| formula | symmetry | case | theory | result |
|---|---|---|---|---|
| orthorhombic dicobalt silicide | - | (110) surface plane, 5.8 Å thin film | MACE-MPA-0 (machine-learned potential) | surface formation energy 2.45 J m⁻² |
| monoclinic ordered CdS0.75Te0.25 | Cm | (010) surface plane, 4.2 Å thin film | HISS+SOC | theoretical lowest direct band-gap energy E_dir 3.523 eV |